Computed values

When BiSrK<sub>6</sub> (P4/nmm) (wavelength: 633, thickness: 10) is calculated with r2SCAN, the plasma energy (minimum over polarisation directions) is 0.54 eV, the ω<sub>p</sub>,mid/ω<sub>p</sub>,max (principal values) is 1, the energy width ΔE of the transparent range above the lowest plasmon resonance is 0.00 eV, the R at 633 nm is 21 %, the −ε′/ε″ (633 nm) is 0.15 and the perceptual lightness L* is 44.